First-principles data

N12 gives defect stannite ZnGa2Se4 [I-42m] a maximum phonon frequency at Γ (simulation cell) of 271.4 1/cm.
SevenNet-l3i5 (machine-learned potential) predicts that Sr2CaMgO4 [I-4m2] has a maximum phonon frequency at Γ (simulation cell) of 417.9 1/cm.
DFT (PBEsol) gives ScPO$_{3}$ [R3m] a maximum phonon frequency at Γ (simulation cell) of 866.5 1/cm.
DFT (PBEsol) gives Cs3Au2Cl2Br3 [I4/mmm] a maximum phonon frequency at Γ (simulation cell) of 177.7 1/cm.
DFT (PBEsol) gives LaCr2Ge2C [P4/mmm] (remark: doubtful: the cells may be in different spin or electronic states, so their differences needn't come from the stated change) a maximum phonon frequency at Γ (simulation cell) of 627.1 1/cm.
MACE-MPA-0+D3(BJ) (machine-learned potential) predicts that Cs$_{2}$TlTaSe$_{4}$ [I-42m] has a maximum phonon frequency at Γ (simulation cell) of 262.7 1/cm.
PET-MAD-S 1.6 (machine-learned potential) gives Ga$_{4}$N$_{2}$AsSb [Pmm2] a maximum phonon frequency at Γ (simulation cell) of 603.1 1/cm.
rVV10 predicts that InCl$_{2}$Br [Cm] has a maximum phonon frequency at Γ (simulation cell) of 253.9 1/cm.
DFT (PBEsol) predicts that PbTiO3 [Imma] has a maximum phonon frequency at Γ (simulation cell) of 788.6 1/cm.
DFT (PBEsol) predicts that palmierite-type strontium orthovanadate has a maximum phonon frequency at Γ (simulation cell) of 888.8 1/cm.
DFT (r2SCAN) predicts that RhAsSe [P2$_{1}$3] has a maximum phonon frequency at Γ (simulation cell) of 273.9 1/cm.
DFT (r2SCAN) gives cadmium diphosphide (CdP$_{2}$) [I4$_{1}$22] a maximum phonon frequency at Γ (simulation cell) of 445.8 1/cm.